compound  case  theory  remark  out-of-plane distance between metal-ion layers 7 and 8, numbered from the positively poled face [Å]
a free-standing (011) film of 8 cation layers cut from polar orthorhombic (Pca21) HfO2  polar axis c, with 1 × (O replaced by 2 F) on each face per 37 Å² cell  r2SCAN+rVV10  not checked against measurements; it may have no barrier to the lower form; only metastable  1.399
vacuum-separated Hf0.5Zr0.5O2 (011) slab containing 8 cation planes and constructed from the non-centrosymmetric orthorhombic structure (space group Pca2_1)  c as the polar axis, Hf layers alternating with Zr layers, 37 Å² surface cell with 1 H⁺ bound to the negative side and 1 OH⁻ to the positive side  r2SCAN+rVV10  not checked against measurements  1.608
vacuum-separated ZrO2 (111) slab containing 8 cation planes and constructed from the non-centrosymmetric orthorhombic structure (space group Pca2_1)  bulk P along [001], 4 surface oxygen per face per 46 Å² cell replaced, each by 2 fluorine atoms  r2SCAN+rVV10  not checked against measurements  3.250